scandium nickel boride Sc₂Ni₃B₆ [Cmmm, #65] | DFT-r2SCAN | nearest neighbours (B–B): 1.67 Å | nearest neighbours (Ni–B): 2.06 Å | nearest neighbours (Sc–B): 2.63 Å
CoRh2Se2 [Ibam] | DFT-r2SCAN | nearest neighbours (Co–Se): 2.36 Å | nearest neighbours (Rh–Se): 2.39 Å
strontium platinum antimonide SrPt₄Sb₆ [C2/c, #15] | DFT-r2SCAN | nearest neighbours (Pt–Sb): 2.61 Å | nearest neighbours (Sr–Pt): 3.17 Å
intermetallic TiTaPd [P4/nmm, #129] | DFT-r2SCAN | nearest neighbours (Ti–Pd): 2.75 Å | nearest neighbours (Ta–Ta): 2.86 Å
strontium lead manganese chloride SrPb₂MnCl₈ [P2/m, #10] | r2SCAN+U+rVV10 | nearest neighbours (Mn–Cl): 2.55 Å | nearest neighbours (Sr–Cl): 2.86 Å | nearest neighbours (Pb–Cl): 2.87 Å
C₉H₁₈N₄O₂ [P-1, #2] | r2SCAN+rVV10 | nearest neighbours (H–N): 1.01 Å | nearest neighbours (C–H): 1.09 Å | nearest neighbours (C–O): 1.23 Å
YRe4B4 [P42/nmc] | DFT-r2SCAN | nearest neighbours (B–B): 1.81 Å | nearest neighbours (Re–B): 2.20 Å | nearest neighbours (Y–B): 3.02 Å
lithium lead plutonium oxide LiPbPuO₅ [C2/c, #15] | r2SCAN+U | nearest neighbours (Pu–O): 1.86 Å | nearest neighbours (Li–O): 1.99 Å | nearest neighbours (Pb–O): 2.30 Å
LaZn2Al [Cmcm] | DFT-r2SCAN | nearest neighbours (Zn–Zn): 2.52 Å | nearest neighbours (Zn–Al): 2.78 Å | nearest neighbours (La–Zn): 3.10 Å
CaIrIn6 [P4/mmm] | DFT-r2SCAN | nearest neighbours (Ir–In): 2.75 Å | nearest neighbours (In–In): 2.76 Å | nearest neighbours (Ca–In): 3.50 Å
ScCr2HfS6 [R3] | DFT-r2SCAN | nearest neighbours (Cr–S): 2.45 Å | nearest neighbours (Hf–S): 2.52 Å | nearest neighbours (Sc–S): 2.55 Å
C₈H₉I₃O₂Te [P-1, #2] | r2SCAN+rVV10 | nearest neighbours (C–H): 1.08 Å | nearest neighbours (C–O): 1.34 Å | nearest neighbours (C–C): 1.39 Å | nearest neighbours (C–Te): 2.10 Å | nearest neighbours (Te–I): 2.82 Å | nearest neighbours (I–I): 3.10 Å
intermetallic La₄PtAgAu₂ [R-3m, #166] | DFT-r2SCAN | nearest neighbours (La–Pt): 3.08 Å | nearest neighbours (La–Au): 3.13 Å | nearest neighbours (La–Ag): 3.31 Å
YSc4S6 [Cmcm] | DFT-r2SCAN | nearest neighbours (Sc–S): 2.58 Å | nearest neighbours (Y–S): 2.71 Å
intermetallic Ba₆Rh₂Au [C2/m, #12] | DFT-r2SCAN | nearest neighbours (Ba–Rh): 2.79 Å | nearest neighbours (Ba–Au): 3.21 Å
intermetallic CePdGa₅ [P4/mmm, #123] | DFT-r2SCAN | nearest neighbours (Pd–Ga): 2.58 Å | nearest neighbours (Ga–Ga): 2.73 Å | nearest neighbours (Ce–Ga): 3.02 Å
Sc4WRu5 [P4/mmm] | DFT-r2SCAN | nearest neighbours (W–Ru): 2.67 Å | nearest neighbours (Sc–Ru): 2.69 Å
cesium plutonium vanadium fluoride Cs₂PuV₃F₁₂ [C2/m, #12] | r2SCAN+U | nearest neighbours (V–F): 1.98 Å | nearest neighbours (Pu–F): 2.29 Å | nearest neighbours (Cs–F): 2.93 Å
calcium gallium germanide Ca₆GaGe₂ [Immm, #71] | DFT-r2SCAN | nearest neighbours (Ge–Ge): 2.55 Å | nearest neighbours (Ca–Ge): 2.98 Å | nearest neighbours (Ca–Ga): 3.23 Å
lanthanum magnesium nitride LaMgN₃ [P-1, #2] | DFT-r2SCAN | nearest neighbours (N–N): 1.23 Å | nearest neighbours (Mg–N): 2.18 Å | nearest neighbours (La–N): 2.42 Å
AgZnIn2 [Amm2] | DFT-r2SCAN | nearest neighbours (Ag–Zn): 2.68 Å | nearest neighbours (Zn–In): 2.76 Å | nearest neighbours (Ag–In): 2.81 Å
francium mercury fluoride FrHgF₅ [Imma, #74] | DFT-r2SCAN | nearest neighbours (Hg–F): 1.94 Å | nearest neighbours (Fr–F): 3.02 Å
barium lanthanum zinc germanide BaLaZn₂Ge₂ [P-3m1, #164] | DFT-r2SCAN | nearest neighbours (Zn–Ge): 2.50 Å | nearest neighbours (La–Zn): 3.25 Å | nearest neighbours (Ba–Ge): 3.55 Å
CsRbH₂Cl₄ [I422, #97] | r2SCAN+rVV10 | nearest neighbours (H–Cl): 1.56 Å | nearest neighbours (Cs–Cl): 3.45 Å | nearest neighbours (Rb–Cl): 3.45 Å